Simulation summary

Compound & Space group & System & Theory & Remark & Result \\
\hline
monoclinic ZrO$_{2}$ & P2$_{1}$/c & Au$_{Zr}$, M$_{tot}$ = 1 μ_B at q = -2, M$_{tot}$ = 0 μ_B at q = -3, metastable state at q = -2 & HSE06 hybrid DFT & it has rearranged away from the named sites; the host also self-traps holes; such energies were too low in their lab check & vertical emission energy if radiative (hole capture at charge -3) 1.31 eV; vertical photoionization energy (hole release from charge -2) 4.64 eV \\
monoclinic HfO$_{2}$ & P2$_{1}$/c & Si$_{Hf}$–Vac$_{O}$ center, O site in a shell of 3 Hf, mean radius 2.08 Å, charge states +2 and +1 with net moments of 0 μB and 1 μB respectively & r2SCAN meta-GGA & one charge is never the lowest (negative U); the host also self-traps holes; such energies were too low in their lab check & vertical emission energy if radiative (hole capture at charge +1) 2.08 eV \\
corundum (Al$_{2}$O$_{3}$) & - & Au$_{Al}$, total magnetic moment 0 μB for q = +2 and 1 μB for q = +1 & r2SCAN meta-GGA & such energies were too low in their lab check & vertical emission energy if radiative (electron capture at charge +2) 4.69 eV; vertical photoionization energy (electron release from charge +1) 7.08 eV; vertical emission energy if radiative (hole capture at charge +1) 0.07 eV; vertical photoionization energy (hole release from charge +2) 2.46 eV \\
GaN (gallium nitride) & - & Be$_{Ga}$–Vac$_{Ga}$ center, total magnetic moment 2 μB for q = 0 and 3 μB for q = -1 & r2SCAN meta-GGA & the same atoms are lower as another defect; may be a broken-symmetry spin state; the spin is unsure; such energies were too low in their lab check & vertical emission energy if radiative (electron capture at charge 0) 1.61 eV; vertical photoionization energy (electron release from charge -1) 2.27 eV; vertical emission energy if radiative (hole capture at charge -1) 0.10 eV; vertical photoionization energy (hole release from charge 0) 0.75 eV \\